- CuAl2AsSe2 [I-4m2]: DFT (LDA) directionally averaged hole effective mass (harmonic mean) 0.335 m0, G_VRH 31.60 GPa, E_Hill 83.55 GPa, stiffness matrix element C11 132.3 GPa, stiffness matrix element C12 40.40 GPa
- LiBiTi₂O₆ [Pmm2]: DFT (r2SCAN) (remark: doubtful) directionally averaged hole effective mass (harmonic mean) 1.357 m0
- CsIF₂ [P6₃/mmc]: DFT (r2SCAN) directionally averaged hole effective mass (harmonic mean) 2.120 m0
- FrScO2 [I-42d]: AM05 directionally averaged hole effective mass (harmonic mean) 1.645 m0
- Ge₃Sn₂SeTe₄ [I4mm]: hybrid DFT (HSE06) (remark: doubtful: the gap is so narrow that the bands may be inverted) directionally averaged hole effective mass (harmonic mean) 0.113 m0
- Ag₂SiSe₃ [Cmc2₁]: BLYP directionally averaged hole effective mass (harmonic mean) 0.736 m0
- InGaS₂ [C2/c]: DFT-PBEsol directionally averaged hole effective mass (harmonic mean) 0.466 m0, G_VRH 10.79 GPa, E_Hill 27.99 GPa, highest Gamma-point phonon wavenumber of the calculated cell 376.3 cm⁻¹, ν_VRH 0.297, speed of sound (longitudinal, polycrystalline) 2.903 km s⁻¹
- In₃NbS₄ [I4̄3m]: DFT (r2SCAN) directionally averaged hole effective mass (harmonic mean) 1.517 m0
- CdAg₂ZrS₄ [I4̄]: DFT (r2SCAN) directionally averaged hole effective mass (harmonic mean) 1.105 m0
- KNaIn2I4 [P2/m]: DFT-PBEsol directionally averaged hole effective mass (harmonic mean) 0.762 m0, G_VRH 6.53 GPa, E_Hill 17.25 GPa, ν_VRH 0.320, speed of sound (longitudinal, polycrystalline) 2.416 km s⁻¹, polycrystalline shear wave velocity 1.243 km s⁻¹
- ZnSiN₂ [R3m]: TASK directionally averaged hole effective mass (harmonic mean) 0.753 m0
- BeCd₃Te₂Se₂ [Cmm2]: WC (remark: doubtful) directionally averaged hole effective mass (harmonic mean) 0.560 m0
- Li2LuYSe4 [P2/m]: WC directionally averaged hole effective mass (harmonic mean) 0.629 m0
- Bi4S4I3Cl [P3m1]: rVV10 (remark: doubtful) directionally averaged hole effective mass (harmonic mean) 0.614 m0
- MgAg₂SnS₄ [I4̄]: DFT-PBEsol directionally averaged hole effective mass (harmonic mean) 0.362 m0, G_VRH 15.41 GPa, E_Hill 42.62 GPa, stiffness matrix element C11 72.21 GPa, stiffness matrix element C12 55.12 GPa, stiffness matrix element C13 54.33 GPa
- RbPbSbBr₂Cl₄ [C2]: DFT-PBEsol (remark: doubtful) directionally averaged hole effective mass (harmonic mean) 3.211 m0
- Ca₂TeI₂ [R3̄m]: optB88-vdW directionally averaged hole effective mass (harmonic mean) 0.569 m0, G_VRH 10.70 GPa, E_Hill 27.13 GPa, stiffness matrix element C11 44.08 GPa, stiffness matrix element C12 12.14 GPa
- ScAl₂N₃ [I4̄m2]: DFT (LDA) (remark: doubtful) directionally averaged hole effective mass (harmonic mean) 1.758 m0
- CdSnO₃ [R3̄c]: DFT-PBEsol directionally averaged hole effective mass (harmonic mean) 2.059 m0, G_VRH 69.68 GPa, E_Hill 184.0 GPa, E − E(R3̄) 32.06 meV per atom, ν_VRH 0.321
- MgSiO3 [C2/m]: MN12-L directionally averaged hole effective mass (harmonic mean) 2.673 m0
- Al₇As₄Sb₃ [R3m]: DFT (LDA) directionally averaged hole effective mass (harmonic mean) 0.246 m0
- Ra3Sr3Se2O4 [P-1]: DFT-PBEsol (remark: doubtful) directionally averaged hole effective mass (harmonic mean) 0.831 m0
- InGa₆Sb₇ [I4̄m2]: DFT (r2SCAN) (remark: doubtful: the gap is so narrow that the bands may be inverted) directionally averaged hole effective mass (harmonic mean) 0.046 m0
- ScBiO₄ [C2/c]: DFT (LDA) directionally averaged hole effective mass (harmonic mean) 2.489 m0